DFT results

We ran r²SCAN with semicore states on an O atom (bonded to 2 In and 1 Zn at 1.94 to 2.08 Å) in InGaZnO<sub>4</sub> in a low-density amorphous state at 5.24 g/cm³ (non-defective cell, melt-quench realization 7) (remark: such values missed their lab check; a learned potential made the glass) and found that its ¹⁷O NMR quadrupolar coupling parameter C_Q is 5.27 MHz.
When an O atom (bonded to 1 In, 1 Ga and 1 Zn at 1.85 to 2.13 Å) in amorphous 2:2:1 indium-gallium-zinc oxide (non-defective cell, melt-quench realization 1) is calculated with r²SCAN with semicore states (remark: such values missed their lab check; a learned potential made the glass), the ¹⁷O NMR quadrupolar coupling parameter C_Q is 4.97 MHz.
We ran DFT-r2SCAN on an O atom (bonded to 1 In, 1 Ga and 1 Zn; 2.86 Å from the defect) at interstitial H (charge +1; as a hydroxyl; nearest metals Ga at 2.5 Å, Zn at 2.6 Å, Zn at 2.6 Å, Ga at 2.7 Å and In at 2.7 Å) in amorphous 1:1:2 indium-gallium-zinc oxide (remark: such values missed their lab check; a learned potential made the glass) and found that its ¹⁷O NMR quadrupolar coupling parameter C_Q is -2.92 MHz and its quadrupolar asymmetry is 0.72.
When an O atom (bonded to 2 Ga and 2 Zn; 2.91 Å from the defect) at an O vacancy holding two H (charge +2; as one H on metal and a hydroxyl; the missing O was bonded to 3 In and 1 Ga; nearest metals Ga at 1.8 Å, In at 2.3 Å, In at 2.5 Å, In at 2.5 Å and Ga at 3.6 Å) in amorphous In-Ga-Zn oxide (In:Ga:Zn = 2:1:2) is calculated with DFT-r2SCAN (remark: such values missed their lab check; a learned potential made the glass), the ¹⁷O NMR quadrupolar coupling parameter C_Q is 4.23 MHz and the quadrupolar asymmetry is 0.77.
When an O atom (bonded to 1 Ga and 3 Zn; to 1 Ga and 2 Zn without the defect; 2.36 Å from the defect) at interstitial H (charge +1; as a hydroxyl; nearest metals Zn at 2.4 Å, In at 2.4 Å, Zn at 2.5 Å, Zn at 2.7 Å and Zn at 2.7 Å) in amorphous In-Ga-Zn oxide (In:Ga:Zn = 1:3:2) is calculated with DFT-r2SCAN (remark: such values missed their lab check; a learned potential made the glass), the ¹⁷O NMR quadrupolar coupling parameter C_Q is -3.44 MHz and the quadrupolar asymmetry is 0.79.
We ran DFT-r2SCAN on an O atom (bonded to 4 Zn; 3.46 Å from the defect) at an O vacancy (charge +2; the missing O was bonded to 4 Zn; nearest metals Zn at 2.0 Å, Zn at 2.1 Å, Zn at 2.2 Å, Zn at 2.8 Å and Zn at 3.3 Å) in amorphous 1:1:4 indium-gallium-zinc oxide (remark: such values missed their lab check; a learned potential made the glass) and found that its ¹⁷O NMR quadrupolar coupling parameter C_Q is -2.77 MHz and its quadrupolar asymmetry is 0.77.